Simulation summary

## MgMoN2 in P63/mmc, +1% uniaxial strain along [0001]
DFT-PBEsol results
lowest q = 0 optical phonon frequency ν_opt (minus sign if imaginary): 119.0 cm-1
average lattice thermal conductivity at 300 K: 52.64 W/mK
phonon thermal conductivity perpendicular to the c-axis at 300 K: 65.50 W/mK
κph ∥ c at 300 K: 26.93 W/mK
lattice thermal conductivity (κxx + κyy + κzz)/3 at 300 K with one isotope per element: 64.06 W/mK

## AuRbSeS in No. 26
DFT-HSE06 results
computed energy gap: 1.95 eV

## Hf2TiSiC4 in P3m1, at 4 GPa
DFT-PBEsol results
average volume per atom: 13.4 A^3/atom

## InSbCl₆ in No. 149
PET-MAD-S 1.6+D3(BJ) (machine-learned potential) results
formation energy: -1.22 eV per atom

## Ti2W in C2/m
EAM (force field) results
average volume per atom: 17.0 A^3/atom

## NbBiPb₂O₆ in No. 123
DFT-PBEsol results
remark: without LO-TO splitting
highest Γ-point phonon frequency: 709 cm-1

## MgCuAl in I4mm
DFT-HSE06 results
bulk modulus B: 73 GPa

## strontium metavanadate (SrV₂O₆) in No. 12, biaxially strained by +1.6% in the (010) plane
DFT-r2SCAN results
remark: doubtful: two programs disagree under PBEsol
minimum first-shell distance around Sr: 2.469 Å

## Cu₂P in No. 225
DFT-PBEsol results
Debye characteristic temperature from elastic data: 397.4 K

## Ti2SnAsTe2 in P-4m2
HSE06+D3(BJ) results
remark: without LO-TO splitting
highest Γ-point phonon frequency: 300 cm-1

## Cu₃Sr₂O₅ in No. 65
WC results
remark: doubtful: it includes the strain energy of another functional's geometry
formation energy: -1.54 eV per atom

## Al₅PtMg in No. 123
DFT-HSE06 results
computed energy gap: 0.00 eV

## Li₂MgSiSe₄ in No. 121
DFT-PBEsol results
bulk modulus B: 38 GPa

## Y₈Si₅C in No. 82
DFT-PBEsol results
average volume per atom: 22.4 A^3/atom

## ZnPt₂Cu in No. 119
DFT-r2SCAN results
ρ(300 K): 13.7 uOhm cm

## PbThRb₂SeS₃ in No. 6
r2SCANh+SOC results
average volume per atom: 31.1 A^3/atom